Calculated properties

compound	symmetry	system	theory	remark	result
shorted capacitor of wurtzite Al0.67Sc0.33N (0001) on Mo(110) and under Ti-ended TiN(111)	-	8 cation planes thick, ordered alloy with zigzag chains of the rarer cation, bcc Mo and rock-salt TiN strained to fit the film, abrupt single-domain model, polarized toward the top interface	r²SCAN+rVV10	the same calculation in HSE06 missed its lab check; the top electrode is strained by up to 5.6%	electron barrier (interface that the polarization points away from) 1.11 eV; electron barrier (interface that the polarization points toward) 1.79 eV; hole barrier (interface that the polarization points away from) 2.29 eV; hole barrier (interface that the polarization points toward) 1.61 eV
amorphous In-Ga-Zn-O (In:Ga:Zn = 4:1:1)	-	O atom (neighbours Ga at 1.86 Å (which has 5 O), Ga at 1.89 Å (5 O), In at 2.23 Å (6 O), In at 2.29 Å (6 O)), sample 1, generated by quenching, no defect introduced, smeared by 1 eV, energy axis anchored to the peak position measured for ZnO	r²SCAN with half a core hole	such values missed their lab check; a learned potential made the glass	onset of the O K-edge absorption (where the cross-section reaches 0.25 Mb) 533.01 eV; centroid of the O K-edge absorption (over 528 to 548 eV) 539.23 eV; peak energy of the O K-edge absorption (1st of 3 peaks) 535.2 eV; peak energy of the O K-edge absorption (2nd of 3 peaks) 538.6 eV; peak energy of the O K-edge absorption (3rd of 3 peaks) 540.2 eV
(2×1)-reconstructed Si₀.₅Ge₀.₅(100) with each dimer atom capped by a single H	-	Cl atom (in Cl3Si; bonded to Si; one of 3 alike) of the adsorbed product of the step Si-H* + SiCl4 → Si-SiCl3* + HCl, at a coverage of 0.82/nm²	PBEsol ΔSCF on r²SCAN+rVV10 geometries	not checked against measurements; one random arrangement of the alloy; the product may have lower forms	core-level Cl 2p3/2 binding-energy shift (relative to Cl bonded to Si in gaseous SiCl4) -2.35 eV
4H-carborundum	-	defect pair of Cl on the C site and vanadium on the Si site, 4H polytype, charge +2, spin 1, on the quasi-cubic site of C and the quasi-cubic site of Si, about C3v symmetry, nucleus: C with 4 Si at 1.87 to 1.89 Å, 4.02 Å from the atom with the most spin, mean of 6 alike	HSE06 hybrid DFT	-	principal ¹³C hyperfine value (smallest in size) 2.51 MHz; principal ¹³C hyperfine value (middle in size) 2.65 MHz; principal ¹³C hyperfine value (largest in size) 4.14 MHz; core-polarization part of the isotropic ¹³C hyperfine coupling -0.26 MHz
antimony impurity at the CSL Σ7 (21-30)[0001] symmetric tilt boundary in close-packed hexagonal ruthenium	-	solute swapped for a Ru atom 1.1 Å from the plane of the boundary, one per 0.61 nm² of boundary area	r2SCAN meta-GGA	this method missed its lab check	segregation energy from a substitutional site in bulk Ru (negative if bound) -0.99 eV
a-In-Ga-O (cation ratio In:Ga = 1:2)	-	Ga atom (bonded to 5 O; 3.14 Å from the defect) at an O vacancy holding two H (charge 0; as two H on metals; the missing O was bonded to 2 Ga; nearest metals Ga at 1.7 Å, Ga at 1.9 Å, Ga at 2.6 Å, In at 3.4 Å and In at 3.5 Å)	LAK on r²SCAN geometries	such values missed their lab check; a learned potential made the glass; includes a lasting rearrangement of the glass	quadrupole coupling C_Q of ⁷¹Ga -20.5 MHz
In-site-doped In₂O₃ (Ia-3) with [Te]/([Te] + [In]) = 3.12% (9.5×10²⁰ cm⁻³)	-	r2SCAN cell dimensions of the dopant-free crystal, periodic neutral dopants on 6-coordinate sites with O ligands, local point group 3, spin-orbit effects excluded	TASK on r²SCAN geometries	not checked against measurements; another form is close in energy, and other methods may prefer it; one dopant per cell can't show mixed charge states	number of free electrons per dopant 1
Ni₂Si (dinickel silicide)	Pnma	freestanding 0.92-nm-thick (010)-oriented thin film, 5-atomic-layer film with current flowing along [001] at 300 K	PBEsol on rescaled r²SCAN geometries	not checked against measurements	ballistic conductance per width 7.04 G₀/nm; ballistic conductance per cross-sectional area 0.591 ×10¹⁵ S/m²; ratio to the bulk's ballistic conductance per area 0.965; ratio to the bulk's conductivity (at the same constant relaxation time) 0.679
H₂O* on Ir(211) at an EtCp precoverage of 1.6 nm⁻²	-	surface cell area 1.82 nm²	r²SCAN+rVV10//rev-vdW-DF2	the same calculation in rev-vdW-DF2 missed its lab check on clean surfaces	adsorption energy (negative if bound) -0.79 eV
SiMe3(NHSiMe3) adsorbed on a free monolayer of WS2	-	molecular adsorption, coverage 0.72 nm⁻²	rev-vdW-DF2//r²SCAN+rVV10	not checked against measurements	adsorption energy (negative if bound) -0.53 eV
monoclinic hafnium dioxide	P2₁/c	N–N defect pair (NO–NO), O sites with 3 Hf ligands, mean bond length 2.08 Å, and 3 Hf ligands, mean bond length 2.08 Å, net spin moment 1 μB when the charge is +3 and 2 μB when it is +2, metastable geometry at charge +2	HISS	it has rearranged away from the named sites; such barriers missed their lab check, and real ones can be far lower	classical capture barrier from the configuration-coordinate curves (electron capture at charge +3) 1.47 eV; Marcus capture barrier (electron capture at charge +3) 0.72 eV
hydroxylated bixbyite Y2O3(111), with 3.1 bridging OH per nm², after adsorbing 0.5 HCl per nm²	-	reaction HCl(g) → HCl(surface, split or whole), 1.94 nm² cell	HSE06//r²SCAN+rVV10	not checked against measurements	mean reaction energy (from zero up to this coverage) -2.66 eV
oxygen-vacancy–hydrogen complex near the interface of o-Hf₀.₅Zr₀.₅O₂(100) grown on a-SiO₂	-	3.0 Å from interface 1, on the orthorhombic Hf₀.₅Zr₀.₅O₂ side	HSE06 hybrid DFT	one site in one model	net spin moment (charge state +1) 0.00 μB; length of the H atom's shortest bond, to Hf (charge state +1) 2.086 Å; intrinsic atomic orbital (IAO) charge of the H atom (charge state +1) -0.35 e
antipolar orthorhombic (Pbca) HfO2 with Mg on 6.25% of the cation sites and compensating vacancies on 3.12% of the O sites	-	clamped to the polar phase's (111) plane at 0% biaxial strain, in its own lowest orientation, one quasi-random Hf30Mg2O62 cell	r²SCAN+rVV10	-	effective coordination number of Mg 5.3; mean bond length of Mg 2.104 Å; effective coordination number of Hf 6.6; mean bond length of Hf 2.128 Å; effective coordination number of O 3.4; mean bond length of O 2.126 Å
a-Ga-Zn-O (cation ratio Ga:Zn = 1:2)	-	Ga atom (neighbours O at 1.84, 1.86 and 1.89 Å; H at 1.56 Å; nearest metal Zn at 2.77 Å; 1.56 Å from the defect) at an O vacancy with one H 3.8 Å away (charge -1; as H on metal; the missing O was bonded to 2 Ga and 1 Zn; the metals nearest to the vacant site are Zn at 1.7 Å, Ga at 1.8 Å, Zn at 2.1 Å, Zn at 2.4 Å and Zn at 2.8 Å)	r²SCAN ΔSCF	not checked against measurements; a learned potential made the glass; metals trap two of the electrons, and in HSE06 such forms are almost never as stable as charge +1; without the cell's charged background, about 0.2 eV higher per unit of positive charge	core-level Ga 2p binding-energy shift (relative to its element's mean in the defect-free film) -0.36 eV
InAl₃As₄	P-43m	Hf on the In site (HfIn), atomically ordered alloy	r²SCAN with HSE06 band edges + a polaron self-interaction correction	spin-orbit coupling matters here, and is left out; less sure for a partly filled d or f shell; this method missed its lab check	transition level above valence band (+1/0) 1.64 eV; transition level below conduction band (+1/0) 0.51 eV
short-circuited RuAl/KNbO₃/RuAl (001) heterostructure with Ru-terminated RuAl and with KNbO₃ in the tetragonal P4mm phase	-	film of 16 cation layers, bottom termination NbO₂, top termination KO, CsCl-structure RuAl electrodes matched to the film lattice, ideal abrupt interfaces, single-domain	LDA on r²SCAN+rVV10 geometries	not checked against measurements; the electrode is strained by up to 5.8%; sensitive to the k-mesh; carriers spilled into the film in r2SCAN+rVV10, so barriers and fields reflect a pinned band edge, not the interface	difference between the polarities in the two interfaces' mean electron barrier (polarized up minus down) 0.18 eV
interstitial O near the interface of amorphous Al2O3 on bixbyite In2O3(001)	-	0.4 Å into the amorphous Al2O3 from interface 2, bonded to 2 Al + 1 In at charge +2, bonded to 4 Al at charge -2	HSE06 hybrid DFT	one site in one model; a metastable level; the defect moves or rebonds away from this site; its depth differs with its charge; this method missed its lab check; includes rebonding	mass-weighted displacement ΔQ between the charge states (0/-1) 18.1 amu^½ Å
an O vacancy in amorphous In-Ga-Zn oxide (In:Ga:Zn = 2:1:2)	-	Fermi level at the conduction band minimum, against ½O2	HSE06 (relaxed in HSE06)	a learned potential made the glass; not checked against measurements	standard deviation over sites of the formation energy (charge +2) 0.57 eV
a-In-Zn-O (cation ratio In:Zn = 2:1)	-	H atom (neighbours In at 1.80 Å (which has 4 O), In at 2.12 Å (5 O); nearest O at 2.48 and 2.56 Å) at an O vacancy holding one H (charge +1; as H on metal; the missing O was bonded to 3 In and 1 Zn; nearest metals In at 2.3 Å, In at 2.4 Å, In at 2.4 Å, Zn at 2.7 Å and In at 2.9 Å)	r2SCAN meta-GGA	such values missed their lab check, which had only other elements; a learned potential made the glass; the structure isn't a minimum in HSE06; includes a lasting rearrangement of the glass	quadrupole coupling C_Q of ²H 0.044 MHz; field-gradient asymmetry η 0.60
TaN (tantalum mononitride)	Fm-3m	randomly distributed substitutional Cl on N sites, c = 12.0/100 per lattice site, or 24% relative to N sites only	r²SCAN on PBEsol geometries	the perfect host distorts too; the lattice partly rebuilt itself on relaxing; a cell changed shape, which a film might not allow; not fully relaxed	rough share of the projected density of states at the Fermi level (on Ta) 89 %; rough share of the projected density of states at the Fermi level (on N) 9 %; rough share of the projected density of states at the Fermi level (on Cl) 2 %
acetylacetone (enol) adsorbed on AlN(10-10), with one F on each top Al and one H on each top N	-	molecular adsorption, coverage 1.08 nm⁻²	r²SCAN+rVV10	-	shortest hydrogen bond (N-H···O, from the surface's H to the acceptor) 1.95 Å; largest change in C-O bond length on adsorption 0.011 Å
α-cristobalite SiO2(101) with 4.9 single silanols per nm²	-	reaction Si-O-H* + AlMe3 → Si-O-AlMe2* + CH4 (next cycle's ligand exchange; following O-H* + SiCl4 → O-SiCl3* + HCl and then O-SiCl3* + H2O → O-SiCl2(OH)* + HCl and then O-SiCl2(OH)* + H2O → O-SiCl(OH)2* + HCl and then O-SiCl(OH)2* + H2O → O-Si(OH)3* + HCl; the grafted Si is bonded to one O of the surface), 1.63 nm² cell	HSE06-D3(BJ)//r²SCAN+rVV10	-	lowest unoccupied level of the slab (after the step, with any gaseous product gone, relative to vacuum) -1.54 eV
a shorted capacitor of polar (Pca21) Hf0.5Zr0.5O2 (111) between Ru(0001) electrodes	-	6 cation planes thick, ordered alloy, hcp Ru strained to fit the film, single domain, polarization counted from cubic fluorite, with Ga in place of all the outermost cations and 1/2 O removed for each outermost cation at its top interface, polarized away from the top interface, at the interface that the polarization points toward	r²SCAN+rVV10	not checked against measurements	areal density of contacts from the film's O to the electrode's Ru 6.6 per nm²; shortest length of contacts from the film's O to the electrode's Ru 2.04 Å; mean length of contacts from the film's O to the electrode's Ru 2.09 Å; areal density of contacts from the film's Zr to the electrode's Ru 17.7 per nm²; shortest length of contacts from the film's Zr to the electrode's Ru 2.97 Å; mean length of contacts from the film's Zr to the electrode's Ru 3.42 Å